| formula | case | theory | remark | log10 k (k in s⁻¹) at 200 °C | log10 k (k in s⁻¹) at 300 °C | log10 k (k in s⁻¹) at 400 °C |
|---|---|---|---|---|---|---|
| outward diffusion of N at the Si/Ti-terminated C54-TiSi2(131) surface | axes a < b < c, the most weakly bound atom of an adsorbed layer of 5.4 N atoms/nm² (4 per cell), with the others left on the surface, from its most stable site 2.15 to 4.3 Å deep to that up to 2.15 Å deep | r²SCAN+rVV10 + harmonic transition-state theory on rescaled rev-vdW-DF2 geometries and vibrations | not checked against measurements | -1.6 | 1.0 | 2.8 |
| near-surface diffusion of atomic F into the Mo(111) slab | 1.9 F atoms/nm², from its most stable site on the surface to that up to 2.15 Å deep | BEEF-vdW + harmonic transition-state theory on rescaled rev-vdW-DF2 geometries and vibrations | not checked against measurements | -49.6 | -38.7 | -31.1 |
| inward migration of O at the Mo₃Si(110) surface with Si termination | the most weakly bound atom of an adsorbed layer of 10.3 O atoms/nm² (7 per cell), with the others left on the surface, from its most stable site on the surface to that up to 2.15 Å deep | r²SCAN+rVV10 + harmonic transition-state theory on rescaled rev-vdW-DF2 geometries and vibrations | not checked against measurements | -11.5 | -7.2 | -4.2 |